DFT results

formula	space group	method	result
Ca₈PtN₄ (calcium platinum nitride)	F4̄3m, No. 216	r2SCAN	electric field gradient (EFG) Vzz at platinum nuclei 0.00 ×10²¹ V/m²; electric field gradient (EFG) Vzz at nitrogen nuclei -0.76 ×10²¹ V/m²; asymmetry parameter of the electric field gradient at N 0.00; modulus of the nitrogen nuclear quadrupole coupling e²Qq/h 0.377 MHz; highest zero-field quadrupole resonance frequency of the N nuclei 0.282 MHz
Rh₂HfSi (rhodium hafnium silicide)	Cmcm, No. 63	r2SCAN	electric field gradient (EFG) Vzz at silicon nuclei -1.00 ×10²¹ V/m²; asymmetry parameter of the electric field gradient at Si 0.97
ZnCoGeO₄	Cmcm, No. 63	r2SCAN+U	electric field gradient (EFG) Vzz at zinc nuclei 7.11 ×10²¹ V/m²; asymmetry parameter of the electric field gradient at Zn 0.90; modulus of the zinc nuclear quadrupole coupling e²Qq/h 21.0 MHz; highest zero-field quadrupole resonance frequency of the Zn nuclei 5.63 MHz; electric field gradient (EFG) Vzz at cobalt nuclei 9.27 ×10²¹ V/m²; asymmetry parameter of the electric field gradient at Co 0.44
Ni₃Pt₄B₂ (nickel platinum boride)	C2/m, No. 12	r2SCAN	electric field gradient (EFG) Vzz at boron nuclei 0.48 ×10²¹ V/m²; asymmetry parameter of the electric field gradient at B 0.46; modulus of the boron nuclear quadrupole coupling e²Qq/h 0.476 MHz; highest zero-field quadrupole resonance frequency of the B nuclei 0.246 MHz
Ni(SCN)₂	C2/m, No. 12	r2SCAN+rVV10	electric field gradient (EFG) Vzz at nitrogen nuclei -3.34 ×10²¹ V/m²; asymmetry parameter of the electric field gradient at N 0.15; modulus of the nitrogen nuclear quadrupole coupling e²Qq/h 1.65 MHz; highest zero-field quadrupole resonance frequency of the N nuclei 1.30 MHz; electric field gradient (EFG) Vzz at sulfur nuclei 20.5 ×10²¹ V/m²; asymmetry parameter of the electric field gradient at S 0.12
GdRu₂Al₁₀ intermetallic	Cmcm, No. 63	r2SCAN	electric field gradient (EFG) Vzz at gadolinium nuclei -2.06 ×10²¹ V/m²; asymmetry parameter of the electric field gradient at Gd 0.87; modulus of the gadolinium nuclear quadrupole coupling e²Qq/h 63.1 MHz; highest zero-field quadrupole resonance frequency of the Gd nuclei 35.3 MHz; electric field gradient (EFG) Vzz at ruthenium nuclei 2.05 ×10²¹ V/m²; asymmetry parameter of the electric field gradient at Ru 0.31
Ta₂CSe₂	P3̄m1, No. 164	r2SCAN+rVV10	electric field gradient (EFG) Vzz at selenium nuclei -5.42 ×10²¹ V/m²; asymmetry parameter of the electric field gradient at Se 0.00
Nb₅Cu₄Ge₄ (niobium copper germanide)	I4/m, No. 87	r2SCAN	electric field gradient (EFG) Vzz at copper nuclei -1.02 ×10²¹ V/m²; asymmetry parameter of the electric field gradient at Cu 0.31; modulus of the copper nuclear quadrupole coupling e²Qq/h 5.44 MHz; highest zero-field quadrupole resonance frequency of the Cu nuclei 2.76 MHz; electric field gradient (EFG) Vzz at germanium nuclei 2.24 ×10²¹ V/m²; asymmetry parameter of the electric field gradient at Ge 0.46
RbYCuSe₃ (rubidium yttrium copper selenide)	P2₁/m, No. 11	r2SCAN+rVV10	electric field gradient (EFG) Vzz at rubidium nuclei -2.67 ×10²¹ V/m²; asymmetry parameter of the electric field gradient at Rb 0.29; modulus of the rubidium nuclear quadrupole coupling e²Qq/h 8.62 MHz; highest zero-field quadrupole resonance frequency of the Rb nuclei 4.37 MHz; electric field gradient (EFG) Vzz at yttrium nuclei 2.42 ×10²¹ V/m²; asymmetry parameter of the electric field gradient at Y 0.01
K₃Co₂Cl₂F₅	Imm2, No. 44	r2SCAN+U	electric field gradient (EFG) Vzz at cobalt nuclei 9.16 ×10²¹ V/m²; asymmetry parameter of the electric field gradient at Co 0.25; modulus of the cobalt nuclear quadrupole coupling e²Qq/h 93.0 MHz; highest zero-field quadrupole resonance frequency of the Co nuclei 19.8 MHz; electric field gradient (EFG) Vzz at chlorine nuclei 7.49 ×10²¹ V/m²; asymmetry parameter of the electric field gradient at Cl 0.10
La₃Ni₂ intermetallic	R3̄c, No. 167	r2SCAN	electric field gradient (EFG) Vzz at lanthanum nuclei -9.26 ×10²¹ V/m²; asymmetry parameter of the electric field gradient at La 0.80; modulus of the lanthanum nuclear quadrupole coupling e²Qq/h 46.1 MHz; highest zero-field quadrupole resonance frequency of the La nuclei 9.21 MHz; electric field gradient (EFG) Vzz at nickel nuclei -4.54 ×10²¹ V/m²; asymmetry parameter of the electric field gradient at Ni 0.00
LiPbBiBr₆ (lithium lead bismuth bromide)	P3̄1c, No. 163	r2SCAN+rVV10	electric field gradient (EFG) Vzz at lithium nuclei -0.007 ×10²¹ V/m²; asymmetry parameter of the electric field gradient at Li 0.00; modulus of the lithium nuclear quadrupole coupling e²Qq/h 0.0069 MHz; highest zero-field quadrupole resonance frequency of the Li nuclei 0.0034 MHz; electric field gradient (EFG) Vzz at lead nuclei 0.64 ×10²¹ V/m²; asymmetry parameter of the electric field gradient at Pb 0.00
La₃PtAg intermetallic	C2/m, No. 12	r2SCAN	electric field gradient (EFG) Vzz at silver nuclei -11.1 ×10²¹ V/m²; asymmetry parameter of the electric field gradient at Ag 0.59
Y₃Mg₃RhCu₂ intermetallic	P6̄2m, No. 189	r2SCAN	electric field gradient (EFG) Vzz at yttrium nuclei -1.20 ×10²¹ V/m²; asymmetry parameter of the electric field gradient at Y 0.89; electric field gradient (EFG) Vzz at magnesium nuclei 0.85 ×10²¹ V/m²; asymmetry parameter of the electric field gradient at Mg 0.30; modulus of the magnesium nuclear quadrupole coupling e²Qq/h 4.08 MHz; highest zero-field quadrupole resonance frequency of the Mg nuclei 1.20 MHz
DyCr₂Ge₂ (dysprosium chromium germanide)	I4/mmm, No. 139	r2SCAN	electric field gradient (EFG) Vzz at chromium nuclei 1.87 ×10²¹ V/m²; asymmetry parameter of the electric field gradient at Cr 0.00; modulus of the chromium nuclear quadrupole coupling e²Qq/h 6.77 MHz; highest zero-field quadrupole resonance frequency of the Cr nuclei 3.38 MHz; electric field gradient (EFG) Vzz at germanium nuclei 7.61 ×10²¹ V/m²; asymmetry parameter of the electric field gradient at Ge 0.00
SrAg₅Sn₇ intermetallic	Imm2, No. 44	r2SCAN	electric field gradient (EFG) Vzz at strontium nuclei -0.48 ×10²¹ V/m²; asymmetry parameter of the electric field gradient at Sr 0.75; modulus of the strontium nuclear quadrupole coupling e²Qq/h 3.53 MHz; highest zero-field quadrupole resonance frequency of the Sr nuclei 0.560 MHz
CuAl2O4	Fd-3m	r2SCAN	electric field gradient (EFG) Vzz at copper nuclei 27.7 ×10²¹ V/m²; asymmetry parameter of the electric field gradient at Cu 0.00; modulus of the copper nuclear quadrupole coupling e²Qq/h 148 MHz; highest zero-field quadrupole resonance frequency of the Cu nuclei 73.8 MHz; electric field gradient (EFG) Vzz at aluminum nuclei 1.22 ×10²¹ V/m²; asymmetry parameter of the electric field gradient at Al 0.92
Ba₂PaAs₃ (barium protactinium arsenide)	C2/m, No. 12	r2SCAN+rVV10	electric field gradient (EFG) Vzz at protactinium nuclei 3.78 ×10²¹ V/m²; asymmetry parameter of the electric field gradient at Pa 0.18
KCd₂SbBr₈	P2/m, No. 10	r2SCAN+rVV10	electric field gradient (EFG) Vzz at potassium nuclei -0.33 ×10²¹ V/m²; asymmetry parameter of the electric field gradient at K 0.90; modulus of the potassium nuclear quadrupole coupling e²Qq/h 0.487 MHz; highest zero-field quadrupole resonance frequency of the K nuclei 0.274 MHz; electric field gradient (EFG) Vzz at cadmium nuclei -1.93 ×10²¹ V/m²; asymmetry parameter of the electric field gradient at Cd 0.65
NdGa₂ intermetallic	P6/mmm, No. 191	r2SCAN	electric field gradient (EFG) Vzz at gallium nuclei 0.42 ×10²¹ V/m²; asymmetry parameter of the electric field gradient at Ga 0.00; modulus of the gallium nuclear quadrupole coupling e²Qq/h 1.75 MHz; highest zero-field quadrupole resonance frequency of the Ga nuclei 0.873 MHz
NiF₂ (nickel fluoride)	Pbcn, No. 60	r2SCAN+U	electric field gradient (EFG) Vzz at nickel nuclei 0.44 ×10²¹ V/m²; asymmetry parameter of the electric field gradient at Ni 0.13; modulus of the nickel nuclear quadrupole coupling e²Qq/h 1.72 MHz; highest zero-field quadrupole resonance frequency of the Ni nuclei 0.864 MHz; electric field gradient (EFG) Vzz at fluorine nuclei -9.38 ×10²¹ V/m²; asymmetry parameter of the electric field gradient at F 0.53
MnCu2Zn6	C2/m	r2SCAN	electric field gradient (EFG) Vzz at manganese nuclei 0.75 ×10²¹ V/m²; asymmetry parameter of the electric field gradient at Mn 0.81; modulus of the manganese nuclear quadrupole coupling e²Qq/h 5.98 MHz; highest zero-field quadrupole resonance frequency of the Mn nuclei 1.63 MHz; electric field gradient (EFG) Vzz at copper nuclei 0.59 ×10²¹ V/m²; asymmetry parameter of the electric field gradient at Cu 0.28
NaBa₃RuO₆ (sodium barium ruthenium oxide)	R3̄c, No. 167	r2SCAN	electric field gradient (EFG) Vzz at oxygen nuclei 6.29 ×10²¹ V/m²; asymmetry parameter of the electric field gradient at O 0.10; modulus of the oxygen nuclear quadrupole coupling e²Qq/h 3.89 MHz; highest zero-field quadrupole resonance frequency of the O nuclei 1.17 MHz
Cu₂PdSnSe₄ (copper palladium tin selenide)	I4̄2m, No. 121	r2SCAN	electric field gradient (EFG) Vzz at copper nuclei -1.39 ×10²¹ V/m²; asymmetry parameter of the electric field gradient at Cu 0.00; modulus of the copper nuclear quadrupole coupling e²Qq/h 7.40 MHz; highest zero-field quadrupole resonance frequency of the Cu nuclei 3.70 MHz; electric field gradient (EFG) Vzz at tin nuclei -3.00 ×10²¹ V/m²; asymmetry parameter of the electric field gradient at Sn 0.00